Boltzmann equation in r2SCAN, with Ca's mass set to 65.4 run on Ca4Ta2O9 (P-3c1), temperature: 300, mass of: Ca, mass: 65.4 finished: off-diagonal share of the phonon thermal conductivity at 300 K from r2SCAN Boltzmann transport with one atomic species assigned a different mass = 9.70 %, r2SCAN BTE 4ph share of heat-carrying phonon scattering at T = 300 K with mass substitution on one element = 3.8 %, mean free path above which phonons carry half of the heat at 300 K (Boltzmann transport equation, r²SCAN, altered mass for one element) = 43.2 nm, BTE-calculated LTC along the a axis at 300 K using r2SCAN with one element assigned a different mass = 4.36 W m-1 K-1, κl,b (300 K, BTE, r2SCAN, mass substitution on one element) = 4.36 W m-1 K-1, lattice thermal conductivity along the c axis at 300 K (BTE, r2SCAN, one element's mass modified) = 4.98 W m-1 K-1
DFT (r2SCAN) run on zinc-blende InSb finished: photon-energy span of the hyperbolic band = 0.00 eV, CIELAB chroma C*ab = 5, lightness index L* = 70.3, CIELAB red–green component = 2, b* = 5, total solar absorptance of a smooth, flat surface = 59 %
DFT (r2SCAN) run on BaCu6As4 (I4/mmm) finished: calculated density = 6.93 g/cc, energy above the convex hull of competing phases = 41 meV atom⁻¹, cohesive energy (E_coh) = 3.63 eV per atom, DOS(EF) = 0.42 per eV per atom
DFT (r2SCAN) run on Cu2Sc2P3 (C2/m) finished: formation energy per atom = -1.00 eV per atom